{"compound": "AcScO2S", "space_group": "No. 99", "method": "r2SCAN meta-GGA", "energy separation ΔE to the next valence band [eV]": 0.00}
{"compound": "Nb3Sb(PO4)6", "space_group": "No. 7", "method": "r2SCAN meta-GGA", "energy separation ΔE to the next valence band [eV]": 0.00}
{"compound": "Tl4TiSe4", "space_group": "No. 14", "method": "r²SCAN+rVV10", "energy separation ΔE to the next valence band [eV]": 0.00}
{"compound": "Li2InIO6", "space_group": "R3", "method": "r2SCAN meta-GGA", "energy separation ΔE to the next valence band [eV]": 0.04}
{"compound": "Y2BiF11", "space_group": "No. 72", "method": "r2SCAN meta-GGA", "energy separation ΔE to the next valence band [eV]": 0.00}
{"compound": "LiLuOSe", "space_group": "No. 129", "method": "r2SCAN meta-GGA", "energy separation ΔE to the next valence band [eV]": 0.00}
{"compound": "C14H10N2O4S", "space_group": "No. 2", "method": "r²SCAN+rVV10", "energy separation ΔE to the next valence band [eV]": 0.23}
{"compound": "CsMoSbO6", "space_group": "No. 46", "method": "r2SCAN meta-GGA", "energy separation ΔE to the next valence band [eV]": 0.05}
{"compound": "CuPO3", "space_group": "No. 12", "method": "r2SCAN meta-GGA", "energy separation ΔE to the next valence band [eV]": 0.71}
{"compound": "Fr2TeCl4", "space_group": "No. 139", "method": "r²SCAN+rVV10", "energy separation ΔE to the next valence band [eV]": 1.19}
{"compound": "KTlSiSe3", "space_group": "C2/m", "method": "r²SCAN+rVV10", "energy separation ΔE to the next valence band [eV]": 0.12}
{"compound": "CaHf7O15", "space_group": "No. 1", "method": "r2SCAN meta-GGA", "energy separation ΔE to the next valence band [eV]": 0.02}
{"compound": "C6H12O4S", "space_group": "P21", "method": "r²SCAN+rVV10", "energy separation ΔE to the next valence band [eV]": 0.03}
{"compound": "scheelite-type yttrium orthoarsenate", "space_group": "No. 88", "method": "r2SCAN meta-GGA", "energy separation ΔE to the next valence band [eV]": 0.00}
{"compound": "tantalum dioxide fluoride", "space_group": "No. 74", "method": "r2SCAN meta-GGA", "energy separation ΔE to the next valence band [eV]": 0.00}
{"compound": "Cu2InGaSe4", "space_group": "I-4", "method": "r2SCAN meta-GGA", "energy separation ΔE to the next valence band [eV]": 0.00}
{"compound": "K2TP", "space_group": "No. 14", "method": "r²SCAN+rVV10", "energy separation ΔE to the next valence band [eV]": 0.00}
{"compound": "C8H11N7O5", "space_group": "No. 2", "method": "r²SCAN+rVV10", "energy separation ΔE to the next valence band [eV]": 0.00}
{"compound": "Ba2Cd2As2O", "space_group": "No. 194", "method": "r²SCAN+rVV10", "energy separation ΔE to the next valence band [eV]": 0.00}
{"compound": "C15H13KN2OS2", "space_group": "No. 2", "method": "r²SCAN+rVV10", "energy separation ΔE to the next valence band [eV]": 0.10}
{"compound": "AgMg2InS4", "space_group": "No. 121", "method": "r2SCAN meta-GGA", "energy separation ΔE to the next valence band [eV]": 0.00}
{"compound": "BiAlO3", "space_group": "No. 26", "method": "r2SCAN meta-GGA", "energy separation ΔE to the next valence band [eV]": 0.41}
{"compound": "gamma-LiAlSiO4", "method": "r2SCAN meta-GGA", "energy separation ΔE to the next valence band [eV]": 0.00}
{"compound": "C14H6Br2S4", "space_group": "No. 14", "method": "r²SCAN+rVV10", "energy separation ΔE to the next valence band [eV]": 0.00}